## Hf1 Ti2 (#191)
r2SCAN meta-GGA results
quadrupole coupling size (Ti): 1.07 MHz
highest NQR line (Ti): 0.229 MHz